Crystal; Symmetry; System; Functional; Total silver spin population [electrons]; Total lithium spin population [electrons]; Total oxygen spin population [electrons]; Total zinc spin population [electrons]
wurtzite ZnO; P63mc; Ag on Zn's site next to interstitial Li, charge +1, spin 1/2, about Cs symmetry; DFT-HSE06; 0.42; 0.00; 0.57; 0.02